Simulation summary

Compound	System	Functional	Mean 2D Young's modulus [N/m]
Mo2SeSTe2	sheet	Stillinger-Weber (force field)	81.55